Simulation summary

We ran rev-vdW-DF2//r2SCAN+rVV10 on the reaction Ge2H6(g) → Ge2H5* + H* (dissociative adsorption) at the two atoms of one dimer (bare Si and bare Si) on otherwise H-passivated Si(001)-2×1 surface (2.36 nm² cell) (remark: not checked against measurements) and found that its adsorption energy before reaction (negative if bound) is -0.47 eV and its E(product) − E(separated reactants) is -2.46 eV.